## KNaCl$_2$ (Imma, orthorhombic)
HSE06 results
calculated bandgap: 6.35 eV

## Lu$_2$ZnS$_4$ (Pnma, orthorhombic)
r2SCAN, of the electrons alone, at long wavelengths results
real part of the refractive index: 2.372
linear birefringence: 0.016

## MgCoRhO$_4$ (Imma, orthorhombic)
DD-r2SCANH with spin-orbit coupling results
minimum direct energy gap less the fundamental gap with the dielectric-dependent hybrid DD-r²SCANH: 0.00 eV

## CsHTe·H$_2$O (P1, triclinic)
r2SCAN results
formation energy: -0.84 eV/atom

## Ga3O3(PO4) (R3m)
r2SCAN, of the electrons alone, at long wavelengths results
real part of the refractive index: 1.792
linear birefringence: 0.014

## YB$_3$O$_6$ (C2/c, monoclinic)
r2SCAN, of the electrons alone, at long wavelengths results
linear birefringence: 0.081
real part of the refractive index: 1.773

## Bi(CN$_2$)F (Pmmm, orthorhombic)
HSE06 results
formation energy: -0.38 eV/atom

## NaSbTeO$_6$ (P312, trigonal), temperature: 300
Boltzmann equation in PBEsol results
mean κ$_L$ at 300 K (BTE, PBEsol): 9.42 W/(m·K)